DFT results

HSEsol gives B2 LuPd a formation energy of -1.02 eV/atom.

HSEsol predicts that Sr2CuO2Cl2 [I4/mmm] has a formation energy of -2.29 eV/atom.